Computed values

compound & space group & case & method & remark & result & experiment \\
\hline
ZrNi$_{3}$Ge$_{2}$Si$_{2}$ & Pm, No. 6 & - & r2SCAN & - & formation energy -0.34 eV/atom & - \\
Pb$_{2}$ZnHgTe$_{4}$ & P2/m, No. 10 & - & HSE06 & - & density of states within about 0.2 eV of the Fermi level 0.130 states/eV per atom & - \\
Ag$_{6}$CdGa & P4/mmm, No. 123 & - & r2SCAN+SOC & - & formation energy -0.01 eV/atom & - \\
ScCr$_{4}$C$_{4}$ & I4/m, No. 87 & at 2 GPa & r2SCAN & - & density of states within about 0.2 eV of the Fermi level 0.740 states/eV per atom & - \\
NaCrTe$_{2}$ & P-3m1, No. 164 & - & PBEsol & - & theoretical band gap 0.18 eV & - \\
LaRhAl4Si2 & P4/mmm & - & HSE06 & - & volume 18.0 Å³/atom & - \\
Re$_{5}$Al & Cmmm, No. 65 & - & MS-B86bl & - & density of states within about 0.2 eV of the Fermi level 0.949 states/eV per atom & - \\
Pu2Ni & P-62m & - & PET-OMat-S (machine-learned potential) & not the ground state & elastic constant C44 11.04 GPa; Poisson's ratio (Hill average) 0.436; longitudinal speed of sound in a polycrystal 2.156 km/s; transverse speed of sound in a polycrystal 0.724 km/s; elastic Debye temperature 88.42 K & - \\
CI3F3Si & C2/m & at 1.5 GPa & r2SCAN+D3(BJ)+SOC & - & theoretical smallest direct gap 2.924 eV & - \\
C$_{4}$H$_{3}$P$_{3}$ & Pc, No. 7 & - & r2SCAN+D4 & - & mean electron effective mass 0.90 m_e & - \\
MnPd & P4/mmm & +3% biaxial strain in the (001) plane, other dimensions held & EV93 & not the ground state & density of states within about 0.2 eV of the Fermi level 0.392 states/eV per atom; mean Fermi velocity 6.470 10⁵ m/s; spin polarisation near the Fermi level -33.27 %; largest spin moment on one atom 4.020 μB & unstrained MnPd (CuAuI type, P4/mmm): ordered moment 4.4 μB (for Mn, 298 K, neutron diffraction) \\
4H-elemental silver & - & -2% uniaxial strain along [0001] & LDA & - & density of states within about 0.2 eV of the Fermi level 0.279 states/eV per atom; mean Fermi velocity 13.48 10⁵ m/s & - \\
zinc aluminate spinel & Fd-3m, No. 227 & +3.6% biaxial strain in the (111) plane, other dimensions held & PBEsol & - & hole mass (harmonic mean over directions) 0.830 m_e; energy relative to the unstrained cell 34.52 meV/atom; mean in-plane stress, positive in tension 15.22 GPa & - \\
La2CAt2 & P-3m1 & - & r2SCAN+D3(BJ) & - & theoretical band gap 0.53 eV & - \\
Y$_{4}$PtAl$_{3}$ & Pmm2, No. 25 & -4.5% biaxial strain in the (010) plane & r2SCAN & - & longest distance from Al to its first shell of neighbours 3.024 Å; strain normal to the (010) plane 3.904 % & - \\
VPt$_{4}$Se$_{8}$Te$_{2}$ & P3m1, No. 156 & - & optPBE-vdW & - & net magnetic moment 0.09 μB/atom & - \\